Simulation summary

Crystal & Symmetry & Method & ΔEf [eV/atom] \\
\hline
Mg3Cu & Pnma & r²SCAN & 0.0 \\